Computed values

At the r2SCAN meta-GGA level, a Ga atom (bonded to 4 O; 3.09 Å from the defect) at interstitial H (charge -1; as H on metal; nearest metals In at 1.9 Å, In at 2.1 Å, Ga at 3.1 Å, Ga at 3.1 Å and Zn at 3.4 Å) in low-density a-InGaZnO$_4$ (ρ = 5.24 g/cm³) (remark: not checked against measurements; a learned potential made the glass; usually not the lowest form at this charge; without the cell's charged background, about 0.2 eV higher per unit of positive charge; with the core hole its sign may differ) shows an initial-state Ga 1s binding-energy shift (relative to its element's mean in the defect-free film) of -0.06 eV and an initial-state Ga 1s binding-energy shift (relative to the same atom without the defect) of 0.03 eV.